DFT results

HSE06 hybrid DFT predicts that Ba2ZnAsSb(010) surface [P21/m] (11.5 Å thick film) has a surface energy of 0.63 J/m².

DFT (PBEsol) gives Cu2SiSe4(101) surface [I-42m] (14.2 Å thick film) a surface energy of 0.34 J/m².

DFT (PBEsol) predicts that monoclinic europium diiodide(001) surface (7.7 Å thick film) has a surface energy of 0.27 J/m².

DFT (PBEsol) predicts that the (010) surface of Fe9Ge [C2/m] (4.0 Å film) has a surface energy of 2.58 J/m².